At the LAK level, neutral antisite Nb on the Y sublattice (site 2 of 2) in Y₂TaNbO₈ (yttrium tantalum niobium oxide) (C2) (supercell size: 24 atoms) shows a total spin magnetic moment of the cell of 2 Bohr magnetons and a maximum local spin moment of 1.650 Bohr magnetons. According to AM05, the (101̄0) surface plane of HfN (hafnium nitride) (P6₃/mmc) (13.6 Å thick) (remark: doubtful: it includes the strain energy of another functional's geometry) has a surface formation energy of 2.50 J/m2. According to DFT (LDA), intermetallic RuIrNiCu (Pmm2) (remark: doubtful: it includes the strain energy of another functional's geometry) has an E_form of 0.13 eV atom⁻¹. At the optB88-vdW level, the (110) surface plane of zincblende indium nitride (5.3 Å thick) shows an ionisation energy of 5.26 eV. According to DFT (PBEsol), InGaO3 (Cm) has a cell length a of 12.52 Å, a b of 3.230 Å, a unit cell dimension c of 6.025 Å, a calculated density of 6.418 g/cm3, a ⟨d_NN⟩ of 1.944 Å and an interaxial angle β in the conventional cell of 98.96 degrees. At the DFT (r2SCAN) level, BaSrRu₂O₆ (barium strontium ruthenium oxide) (Imm2) shows a density of electronic states g(E) within roughly 0.4 eV on either side of the Fermi level of 0.292 states/eV per atom, a spin polarization P close to the Fermi level of -73.78 % and a maximum local spin moment of 1.129 Bohr magnetons. According to DFT (PBEsol), TiNbO₄ (titanium niobium oxide) (I4̄m2) (remark: doubtful) has a density of electronic states g(E) within roughly 0.4 eV on either side of the Fermi level of 0.500 states/eV per atom and a spin polarization P close to the Fermi level of 40.85 %. According to DFT (PBEsol), a neutral N vacancy in Ge3N4 (I-43d) (28-atom cell) (remark: doubtful) has a total spin magnetic moment of the cell of 0.925 Bohr magnetons. According to GFN1-xTB (tight binding), NbMoS4 (R3m) has a density of electronic states g(E) within roughly 0.4 eV on either side of the Fermi level of 0.478 states/eV per atom. At the PW91 level, Ag₆NbVO₈ (silver niobium vanadium oxide) (C2) shows an E_form of -1.21 eV atom⁻¹. According to PET-OMat-S (machine-learned potential), a neutral Te vacancy (site 2 of 3) in Mo4S2Se3Te3 (P3m1) (36-atom cell, from the pure elements) (remark: doubtful: it includes the strain energy of another functional's geometry) has a ΔE_f of 2.01 eV. At the DFT (PBEsol) level, the (100) surface plane of TaAs₂ (tantalum diarsenide) (C2/m) (12.3 Å thick) shows a work function φ of 4.83 eV. According to PET-MAD-S 1.6+D3(BJ) (machine-learned potential), GaCu₂BSe₄ (I4̄) has an E_form of -0.37 eV atom⁻¹. According to DFT (LDA), neutral antisite Ge on the C sublattice in Si₂CGe (R3m) (supercell size: 28 atoms) has a density of electronic states g(E) within roughly 0.4 eV on either side of the Fermi level of 0.100 states/eV per atom. At the PET-MAD-S 1.6+D3(BJ) (machine-learned potential) level, Sn₃SSe₅ (R3) shows an atomic volume of 25.6 Å³/atom. According to HSE06@PBE, the (110) surface plane of chalcopyrite silver gallium sulfide (6.1 Å thick) has a theoretical bandgap of 3.04 eV. In the lab, bulk AgGaS2 (chalcopyrite, I-42d) shows a band gap of 2.55 eV. At the DFT (PBE) level, Si₂GeSn (P3m1) shows a cell length a of 4.117 Å and a unit cell dimension c of 6.783 Å. At the DFT (PBE) level, MgCdZn4O6 (P3) shows an electron effective mass m* of 0.17 m_e. According to revPBE+U, the (010) surface plane of TiCrO₄ (titanium chromium oxide) (Cmmm) (13.0 Å thick) (remark: doubtful: it includes the strain energy of another functional's geometry) has a surface formation energy of 0.43 J/m2. According to DFT (LDA), the (100) surface plane of rutile-type silica (10.6 Å thick) has a surface formation energy of 1.74 J/m2. Experiment gives SiO2 (phase not stated) a mean surface energy of 0.287 J/m². At the DFT (r2SCAN) level, a (110)-oriented film of ScInN₂ (scandium indium nitride) (around 9 Å thick, {100} surface in the parent cubic setting) shows an ionisation energy of 3.86 eV. At the DFT (r2SCAN) level, Mg substituting for Ti (site 2 of 2) in HfTi2TaSi8 (Pm) (1 in 4) shows a density of electronic states g(E) within roughly 0.4 eV on either side of the Fermi level of 0.285 states/eV per atom. At the DFT (PBE) level, O-site F in MnO (manganese(II) oxide) (R3̄m) (sublattice concentration 1/14) shows a cell length a of 3.191 Å, a unit cell dimension c of 7.471 Å, an average of the 6 shortest interatomic distances from the doping site of 2.379 Å and a lattice volume change on a per-atom basis of 0.898 %. At the DFT (PBEsol) level, a neutral Cd vacancy in CdZrN₂ (cadmium zirconium nitride) (R3̄m) (supercell size: 28 atoms) shows a mean radial displacement of the defect's first coordination shell (positive outward) of 0.068 Å and a max. displacement of host atoms of 0.088 Å.